Computed values

When trigonal PbMgCl6 [No. 163] is calculated with DFT (r2SCAN), the shear modulus is 6 GPa and the Young's modulus is 16 GPa.
We ran DFT (r2SCAN) on monoclinic S4O11 [No. 4] and found that its shear modulus is 5 GPa and its Young's modulus is 12 GPa.
We ran r2SCAN+rVV10 on rhombohedral Sr6Zn2As2Se5 [No. 166] and found that its shear modulus is 33 GPa and its Young's modulus is 81 GPa.
We ran r2SCAN+rVV10 on CaSn2O3 [Pnma] and found that its shear modulus is 19 GPa and its Young's modulus is 48 GPa.
We ran DFT (r2SCAN) on monoclinic MgAlF5 [No. 15] and found that its shear modulus is 51 GPa and its Young's modulus is 119 GPa.
When trigonal CsSn9Se12S6 [No. 164] is calculated with r2SCAN+rVV10, the shear modulus is 8 GPa and the Young's modulus is 20 GPa.
When Sr2Ni2Zn [P-3m1] is calculated with r2SCAN+rVV10, the shear modulus is 15 GPa and the Young's modulus is 40 GPa.
We ran r2SCAN+rVV10 on monoclinic CsThCuPo3 [No. 11] and found that its shear modulus is 12 GPa and its Young's modulus is 29 GPa.
We ran DFT (r2SCAN) on rhombohedral Nb2CoAl3 [No. 166] and found that its shear modulus is 115 GPa and its Young's modulus is 280 GPa.
We ran DFT (r2SCAN) on tetragonal MgCd2MnTe4 [No. 82] and found that its shear modulus is 14 GPa and its Young's modulus is 36 GPa.
We ran DFT (r2SCAN) on orthorhombic Nd2Rh2Al [No. 64] and found that its shear modulus is 16 GPa and its Young's modulus is 46 GPa.
When orthorhombic potassium disilicate [No. 56] is calculated with DFT (r2SCAN), the shear modulus is 26 GPa and the Young's modulus is 65 GPa. Measurements on K2Si2O5 (amorphous) find a shear modulus of 18 GPa and a Young's modulus of 48.9 GPa.
When orthorhombic B2AsP [No. 33] is calculated with r2SCAN+rVV10, the shear modulus is 156 GPa and the Young's modulus is 353 GPa.
We ran r2SCAN+rVV10 on tetragonal thallium monosulfide [No. 140] and found that its shear modulus is 15 GPa and its Young's modulus is 40 GPa.
We ran DFT (r2SCAN) on CrVO4-type gallium phosphate and found that its shear modulus is 83 GPa and its Young's modulus is 203 GPa.
When AgMg2InO4 [P-3m1] is calculated with DFT (r2SCAN), the shear modulus is 44 GPa and the Young's modulus is 118 GPa.
We ran r2SCAN+rVV10 on LiNO3 [P4332] and found that its shear modulus is 3 GPa and its Young's modulus is 7 GPa.
We ran DFT (r2SCAN) on cubic MgHfW3O12 [No. 198] and found that its shear modulus is 23 GPa and its Young's modulus is 58 GPa.
We ran DFT (r2SCAN) on NaCa2YO4 [I-42m] and found that its shear modulus is 71 GPa and its Young's modulus is 174 GPa.
When triclinic Mg24CrV5O30 [No. 1] is calculated with r2SCAN+U, the shear modulus is 109 GPa and the Young's modulus is 268 GPa.
We ran r2SCAN+rVV10 on hexagonal La3ZnInS7 [No. 173] and found that its shear modulus is 25 GPa and its Young's modulus is 65 GPa.
We ran r2SCAN+rVV10 on CsRbCu2TiSnO6 [P21/m] and found that its shear modulus is 15 GPa and its Young's modulus is 38 GPa.
We ran DFT (r2SCAN) on hexagonal TiCoAs [No. 189] and found that its shear modulus is 97 GPa and its Young's modulus is 247 GPa.
We ran r2SCAN+rVV10 on tetragonal Mg3HgBe4Te8 [No. 81] and found that its shear modulus is 23 GPa and its Young's modulus is 60 GPa.
We ran DFT (r2SCAN) on KScZrTaN4 [R3m] and found that its shear modulus is 108 GPa and its Young's modulus is 266 GPa.
When tetragonal CrFeCo4Si2 [No. 123] is calculated with DFT (r2SCAN), the shear modulus is 125 GPa and the Young's modulus is 319 GPa.
When triclinic Fe5(BO3)4 [No. 2] is calculated with r2SCAN+U, the shear modulus is 58 GPa and the Young's modulus is 151 GPa.
We ran DFT (r2SCAN) on rhombohedral Sc2SiTe [No. 166] and found that its shear modulus is 44 GPa and its Young's modulus is 110 GPa.
We ran r2SCAN+U on orthorhombic RbPbLaF6 [No. 44] and found that its shear modulus is 20 GPa and its Young's modulus is 54 GPa.
We ran DFT (r2SCAN) on tetragonal Ba2Sr3Ni2Sc4Si2O10 [No. 139] and found that its shear modulus is 56 GPa and its Young's modulus is 143 GPa.
When triclinic CaMg7Si8As16 [No. 1] is calculated with DFT (r2SCAN), the shear modulus is 27 GPa and the Young's modulus is 71 GPa.
We ran DFT (r2SCAN) on monoclinic Pb2(PO4)Cl [No. 14] and found that its shear modulus is 16 GPa and its Young's modulus is 40 GPa.